crystal & space group & functional & result \\
\hline
Fe6InY12 & Im-3 & DFT (r2SCAN) & mean Bader basin volume (Y) 20.9 Å³; mean Bader basin volume (Fe) 28.1 Å³; mean Bader basin volume (In) 47.8 Å³ \\
F5Mn6O7 & P1 & hybrid DFT (HSE06) & calculated band gap 2.05 eV \\
AlCu2MnSe4 & I-4 & DFT (r2SCAN) & mean Bader basin volume (Cu) 14.9 Å³; mean Bader basin volume (Mn) 14.7 Å³; mean Bader basin volume (Al) 6.5 Å³; mean Bader basin volume (Se) 31.3 Å³ \\
Ba2FHTe & I-4m2 & r²SCAN+rVV10 & volume 26.3 Å³ per atom \\